When an In vacancy near the amorphous-Al₂O₃/bixbyite-In₂O₃(001) interface (in the bixbyite In₂O₃ region, d = 3.7 Å from interface 1) is calculated with HISS (remark: one site in one model; the same calculation in HSE06 missed its lab check), the transition level above valence band of bixbyite In2O3 (+1/0) is 1.42 eV, the transition level above valence band of bixbyite In2O3 (0/-2) is 2.30 eV and the transition level above valence band of bixbyite In2O3 (0/-3) is 2.31 eV.
When polar orthorhombic HfO₂ (space group 29) with a cation-site C fraction of 6.25% (σ = 0, single SQS configuration, Hf₃₀C₂O₆₄) is calculated with r2SCAN+rVV10, the density is 10.025 g/cm³ and the effective polar phonon frequency is 319 cm-1.
We ran r2SCAN meta-GGA on copper at the coincidence-lattice interface of rhodium (111) with the nitrogen-terminated (111) face of TiN (solute at the most open of the Rh sites, 1.00 nm² of interface per solute, matching 16:13 surface unit cells, rotated 13.9°, TiN at -0.4% and -0.4% strain) (remark: not checked against measurements; an idealized interface, with no sites tried inside the TiN) and found that its segregation energy from a substitutional site in bulk Rh (negative if bound) is -0.12 eV.
We ran DFT (PBEsol) on Ir self-diffusion along the coherent interface of Ir(111) with Ru(0001) (1:1 lattice match, 0° rotation, strains of 0.5% and 0.5% in Ru) (remark: the same calculation in r2SCAN missed its lab check; an idealized interface; metastable, as the host can rebuild around the defect) and found that its formation energy of the Ir self-interstitial is 9.09 eV.
When the gas-phase dissociative ionization e⁻ + GeMe(OH)2 → Ge(OH)2 + CH3⁺ + 2 e⁻ is calculated with ωB97M-V//ωB97X-D3(BJ) (remark: not checked against measurements), the thermochemical threshold energy at 0 K is 10.67 eV.
When the O–I pair (neutral atoms, isolated) (collision: head-on, energy: CM frame, electronic state: lowest found) is calculated with scalar-relativistic LDA (remark: not checked against measurements), the distance of closest approach (at 1 eV) is 1.450 Å, the distance of closest approach (at 3 eV) is 1.403 Å, the distance of closest approach (at 10 eV) is 1.296 Å, the distance of closest approach (at 30 eV) is 1.142 Å, the distance of closest approach (at 100 eV) is 0.925 Å and the distance of closest approach (at 300 eV) is 0.691 Å.
We ran r2SCAN+rVV10 on an unsupported 6-cation-layer (100) slab cleaved from ferroelectric o-ZrO₂ (Pca21) (polar c direction, relaxed lateral lattice parameters, as-cut area basis, both faces bare) (remark: not checked against measurements) and found that its energy of the crystal that it was cut from relative to the bulk monoclinic (P21/c) phase is 34.8 meV per cation.
When interstitial H in bixbyite In2O3 (Ia-3) (charge +1, C1 symmetry, local vibrational mode: the highest of 4, mainly a stretch of O-H) is calculated with r2SCAN meta-GGA (remark: rough, as the stretch pulls hard on its neighbours), the isotope shift of the harmonic wavenumber (D in place of the defect's H) is -895.0 cm-1, the harmonic H/D wavenumber ratio (D in place of the defect's H) is 1.373 and the isotope shift of the harmonic wavenumber (¹⁸O in place of ¹⁶O at an O 0.99 Å from the defect's H) is -10.8 cm-1.
We ran ωB97M-V/C-PCM//B3LYP-D4 on the aqueous cleavage of the Si-O bond of Si(CH=CH2)(OH)2-OSiH3 (a cluster model of a low-k film or a silane's monolayer) by water (helped by H3PO4) (microsolvated by 3 extra waters, 1 mol/L etchant, associative route) (remark: this method missed its lab check; in ωB97M-V/SMD it lies below a neighboring minimum, so is no barrier from that side) and found that its Gibbs energy of the second transition state relative to the separated reactants (H transfer, 25 °C) is 85.8 kJ/mol.
We ran B3LYP-D4/C-PCM with no outer waters on [WO₂(C₆H₅O)(OH)(H₂O)₂](aq) (distorted octahedral, singlet, ligand bound by 1 phenolic O; ligand, in any protonation state: phenolate) and found that its highest harmonic wavenumber is 3833 cm-1.
When As3 Sn4 (R-3m) (structure optimized with r2SCAN) is calculated with HSE06 + Boltzmann transport with a constant relaxation time (remark: the same calculation in r2SCAN missed its lab check on Hall coefficients for a constant mean free path; without dispersion, so weakly bound layers or chains may lie too far apart; the mean Hall coefficient's sign depends on the scattering that is assumed), the ordinary weak-field Hall coefficient at 295 K (negative if electron-like) (field along a) is -1.56 ×10⁻¹⁰ m³/C, the ordinary weak-field Hall coefficient at 295 K (negative if electron-like) (field along c) is -3.50 ×10⁻¹⁰ m³/C and the ordinary weak-field Hall coefficient at 295 K (negative if electron-like) (averaged over directions) is -2.20 ×10⁻¹⁰ m³/C.
We ran r2SCAN on r2SCAN+rVV10 geometries on a surface O atom (bonded to H and Si, and to Ga of the adsorbate; donating an H bond to O; level with the adsorbate-free surface's top heavy atom) beside intact adsorbed GaF3 on SiO₂(101) (α-cristobalite, single SiOH: 4.9 nm⁻²) (θ = 0.61 nm⁻²) and found that its Bader charge of O (ground state) is -1.46 e and its Bader charge of O (with the core hole, counting its charge) is -0.89 e.